(101) surface of α-cristobalite SiO₂ with a single-silanol density of 4.9 nm⁻², C atom (bonded to 3 H and C; 2.3 Å above the adsorbate-free surface's top heavy atom) of intact adsorbed GaEt3, coverage 0.61 per nm² by PBEsol ΔSCF on r2SCAN+rVV10 geometries (remark: not checked against measurements) -> carbon 1s core-electron binding energy shift (ΔCEBE) relative to the C site bonded to 3 H and one C in gaseous Ga(C2H5)3 -0.35 eV
hydroxylated α-Al2O3(0001), with 15.3 bridging OH per nm², C atom (in C3H9Al, which has no bond to the surface; bonded to 3 H and Al; one of 3 alike) of the adsorbed product of the step O-SiMe3* + Al2Me6 → O-Al2Me5* + SiMe4 (earlier: SiMe3(NMe2) binds at O-H and loses NMe2 as HNMe2), coverage 0.73 per nm² by r2SCAN ΔSCF on r2SCAN+rVV10 geometries (remark: not checked against measurements; the product may have lower forms) -> core-level C 1s binding-energy shift (relative to C bonded to 3 H and Al in gaseous Al2Me6) -1.69 eV, initial-state part of the C 1s shift (relative to C bonded to 3 H and Al in gaseous Al2Me6) -0.81 eV, final-state (screening) part of the C 1s shift (relative to C bonded to 3 H and Al in gaseous Al2Me6) -0.88 eV
bare Ru(0001), C atom (in C14H16Ru; bonded to 3 H and C; one of 2 alike) of reacted Ru(EtCp)2 (split into C14H16Ru (on Ru) and 2 × H (on Ru)), coverage 0.99 per nm² by r2SCAN ΔSCF on r2SCAN+rVV10 geometries (remark: not checked against measurements; other products may be lower; the hole is probably overscreened in this small cell; a charge-transfer final state, so the main line may lie higher) -> core-level C 1s binding-energy shift (relative to C bonded to 3 H and C in gaseous Ru(EtCp)2, after adding the adsorbate-free surface's work function) 0.19 eV, final-state (screening) part of the C 1s shift (relative to C bonded to 3 H and C in gaseous Ru(EtCp)2, after adding the adsorbate-free surface's work function) -1.35 eV
hydroxylated (1̄11) surface of monoclinic HfO₂ with 2.3 terminal and 2.3 bridging OH groups per nm², C atom (in C5H13O2Si; bonded to 2 H and 2 C) of the adsorbed product of the step O-H* + Si(nPr)(OMe)3 → O-Si(nPr)(OMe)2* + MeOH, coverage 0.76 per nm² by r2SCAN ΔSCF on r2SCAN+rVV10 geometries (remark: not checked against measurements; the product may have lower forms) -> core-level C 1s binding-energy shift (relative to C bonded to 2 H and 2 C in gaseous Si(nPr)(OMe)3) -0.88 eV, initial-state part of the C 1s shift (relative to C bonded to 2 H and 2 C in gaseous Si(nPr)(OMe)3) -0.01 eV, final-state (screening) part of the C 1s shift (relative to C bonded to 2 H and 2 C in gaseous Si(nPr)(OMe)3) -0.87 eV